PBE0-D3(BJ)/SMD//B3LYP-D4 predicts that the Si–N bond-breaking reaction between HF₂⁻ and a cluster mimicking silicon nitride (Si(NH₂)₂(OH)-NHSiH₃) under aqueous conditions (microsolvated with 1 extra H2O, 1 mol·L⁻¹ etchant, associative (via adduct)) (remark: this method missed its lab check; with so few waters the separated reactants lie too high, so the etchant seems too reactive) has a Gibbs free energy of the third intermediate (adduct) relative to the separated reactants at 25 °C of 47.2 kJ/mol, a free energy of the Si–N bond-breaking transition state TS4 relative to the isolated reactants at 25 °C of 50.0 kJ/mol and a Gibbs free energy of the product complex relative to the separated reactants at 25 °C of -23.1 kJ/mol.